Simulation summary

## ordered Na0.8Li0.2I (R-3m)
PBEsol results
remark: without LO-TO splitting
highest-frequency Γ mode without LO–TO splitting: 253 cm⁻¹

## B1 Ga3 P4 (P-4m2), +0.75% biaxial strain in the (001) plane
PBEsol results
remark: without LO-TO splitting
highest-frequency Γ mode without LO–TO splitting: 629 cm⁻¹

## Cs1 H6 In1 Ru1 (P312)
HSE06 results
remark: without LO-TO splitting
highest-frequency Γ mode without LO–TO splitting: 1934 cm⁻¹

## Cr1 Ta4 (R-3m)
MACE-MPA-0 (machine-learned potential) results
remark: without LO-TO splitting
highest-frequency Γ mode without LO–TO splitting: 210 cm⁻¹

## PtRh2Cu (Cmmm)
HSE06 results
remark: without LO-TO splitting
highest-frequency Γ mode without LO–TO splitting: 239 cm⁻¹

## Ca4TeSF4 (C2/m), on the lattice of Ca4SeSF4
r2SCAN results
remark: without LO-TO splitting
highest-frequency Γ mode without LO–TO splitting: 353 cm⁻¹

## SrGeSO6 (P312)
SevenNet-l3i5 (machine-learned potential) results
remark: without LO-TO splitting
highest-frequency Γ mode without LO–TO splitting: 746 cm⁻¹

## Lu2Ni2Al (Immm)
r2SCAN results
remark: without LO-TO splitting
highest-frequency Γ mode without LO–TO splitting: 322 cm⁻¹